Simulation summary

C12H12CdO6 (C2221); r2SCAN+rVV10; conduction-band density-of-states effective mass 4.5 m_0; effective density of states for electrons at T = 300 K 2.4e+20 per cm³; energy separation to the next conduction band 0.00 eV; hole eff. mass 3.4 m_0; hole DOS effective mass 8.1 m_0; N_v at 300 K 5.8e+20 per cm³
O5 Rb1 Ti1 U1 (C2/c); r2SCAN+U; conduction-band density-of-states effective mass 4.7 m_0; effective density of states for electrons at T = 300 K 2.6e+20 per cm³; splitting between the lowest CB and the next like-spin CB 0.02 eV; hole DOS effective mass 36 m_0; N_v at 300 K 5.4e+21 per cm³; VB1–VB2 splitting in the spin channel of the VBM 1.10 eV
TlAg2RhBr6 (R-3); r2SCAN+rVV10; conduction-band density-of-states effective mass 2.0 m_0; effective density of states for electrons at T = 300 K 7.2e+19 per cm³; energy separation to the next conduction band 0.17 eV; hole eff. mass 2.1 m_0; hole DOS effective mass 4.9 m_0; N_v at 300 K 2.7e+20 per cm³
Ge1 Mg2 O4 (Fddd); r2SCAN; conduction-band density-of-states effective mass 0.36 m_0; effective density of states for electrons at T = 300 K 5.4e+18 per cm³; energy separation to the next conduction band 2.91 eV; hole eff. mass 1.9 m_0; hole DOS effective mass 4.0 m_0; N_v at 300 K 2e+20 per cm³
Ba4 Mn1 O12 Pu3 (Fmm2); r2SCAN; conduction-band density-of-states effective mass 11 m_0; effective density of states for electrons at T = 300 K 8.6e+20 per cm³; splitting between the lowest CB and the next like-spin CB 0.07 eV; hole eff. mass 5.9 m_0; hole DOS effective mass 8.5 m_0; N_v at 300 K 6.2e+20 per cm³
Cu1 Ge2 P3 (Cc); r2SCAN; conduction-band density-of-states effective mass 0.32 m_0; effective density of states for electrons at T = 300 K 4.6e+18 per cm³; energy separation to the next conduction band 0.45 eV; hole eff. mass 0.25 m_0; hole DOS effective mass 0.51 m_0; N_v at 300 K 9e+18 per cm³; vs expt.: Cu1 Ge2 P3 (F-43m): hole mass = 0.56 m_e (optical effective mass, p-type, Hall and infrared reflectivity)
Cs2 O4 Rb2 Rh1 (C2/m); r2SCAN; conduction-band density-of-states effective mass 6.9 m_0; effective density of states for electrons at T = 300 K 4.5e+20 per cm³; splitting between the lowest CB and the next like-spin CB 0.00 eV; hole eff. mass 20 m_0; hole DOS effective mass 12 m_0; N_v at 300 K 1e+21 per cm³
C4H3CuI2N2 (P212121); r2SCAN+rVV10; conduction-band density-of-states effective mass 6.0 m_0; effective density of states for electrons at T = 300 K 3.7e+20 per cm³; energy separation to the next conduction band 0.00 eV; hole eff. mass 1.5 m_0; hole DOS effective mass 5.2 m_0; N_v at 300 K 3e+20 per cm³
Al5Sb3Po3 (Pmm2); r2SCAN+rVV10; conduction-band density-of-states effective mass 0.20 m_0; effective density of states for electrons at T = 300 K 2.3e+18 per cm³; energy separation to the next conduction band 0.22 eV; hole eff. mass 0.45 m_0; hole DOS effective mass 1.2 m_0; N_v at 300 K 3.2e+19 per cm³
O16 Pb7 Sr2 (R-3); r2SCAN; conduction-band density-of-states effective mass 0.15 m_0; effective density of states for electrons at T = 300 K 1.5e+18 per cm³; energy separation to the next conduction band 2.71 eV; hole eff. mass 2.6 m_0; hole DOS effective mass 10 m_0; N_v at 300 K 8.2e+20 per cm³
Ba2 F2 O1 (Ibam); r2SCAN; conduction-band density-of-states effective mass 0.52 m_0; effective density of states for electrons at T = 300 K 9.4e+18 per cm³; energy separation to the next conduction band 1.26 eV; hole eff. mass 14 m_0; hole DOS effective mass 16 m_0; N_v at 300 K 1.6e+21 per cm³
Cs2RbGa9 (I-4m2); r2SCAN; conduction-band density-of-states effective mass 0.48 m_0; effective density of states for electrons at T = 300 K 8.2e+18 per cm³; energy separation to the next conduction band 0.56 eV; hole eff. mass 0.23 m_0; hole DOS effective mass 1.7 m_0; N_v at 300 K 5.6e+19 per cm³